{"formula": "ScAl3", "sg": "Pm-3m, no. 221", "case": "self-supporting film (orientation (110), thickness 1.3 nm), 9 atomic layers, both faces Al-terminated, with 4.2 O atoms/nm² adsorbed in an ordered layer on the top face, 300 K, current along [001]", "xc": "DFT (r2SCAN)", "remark": "not checked against measurements", "conductance per unit width in the ballistic limit (Fermi energy shifted by -0.2 eV) [G₀/nm]": 8.39, "conductance per unit width in the ballistic limit (Fermi energy shifted by -0.1 eV) [G₀/nm]": 8.47, "conductance per unit width in the ballistic limit (Fermi energy shifted by +0.1 eV) [G₀/nm]": 6.76, "conductance per unit width in the ballistic limit (Fermi energy shifted by +0.2 eV) [G₀/nm]": 6.50}
{"formula": "amorphous oxide of In and Zn in the atomic ratio 1:2", "case": "Zn atom (bonded to 4 O and 1 H; to 4 O without the defect; 2.09 Å from the defect) at interstitial H (charge -1; as H on metal; nearest metals In at 1.8 Å, Zn at 1.9 Å, Zn at 2.1 Å, In at 2.9 Å and In at 2.9 Å)", "xc": "DFT (r2SCAN)", "remark": "not checked against measurements; a learned potential made the glass; usually not the lowest form at this charge; without the cell's charged background, about 0.2 eV higher per unit of positive charge; with the core hole its sign may differ", "Zn 1s binding energy shift in the initial-state approximation, relative to the Zn mean in the pristine film [eV]": -0.05, "initial-state chemical shift of the Zn 1s XPS binding energy from the same atom's defect-free value [eV]": 0.07}